[hybrid DFT (HSE06)] 3C-SiC in F-43m, Ag on Si's site, 3C polytype, charge -2, spin 1/2, about C3v symmetry, nucleus: C with 4 Si at 1.87 to 1.91 Å, 2.9 Å from the atom with the most spin, mean of 3 alike: carbon-13 contact hyperfine coupling = 15.0 MHz, ¹³C anisotropic hyperfine parameter b (A∥ = a + 2b) = 3.34 MHz, N↑ − N↓ in the atom's Voronoi cell = 0.031 electrons, PAW-sphere s spin population of the atom = 0.003 electrons, integrated p spin density inside the atomic PAW sphere = 0.017 electrons